Computed values

We ran r2SCAN on an In atom (bonded to 6 O; 3.59 Å from the defect) at an O vacancy holding two H (charge 0; as two H on metals; the missing O was bonded to 2 In, 1 Ga and 1 Zn; nearest metals Ga at 1.8 Å, In at 2.2 Å, In at 2.3 Å, Zn at 2.3 Å and In at 3.6 Å) in a-InGaZnO$_{4}$ (cooling rate 270 K/ps) (remark: such values missed their lab check, which had only other elements; a learned potential made the glass) and found that its ¹¹⁵In NMR quadrupolar coupling parameter C_Q is 93 MHz and its asymmetry η$_{Q}$ of the quadrupole coupling tensor is 0.73.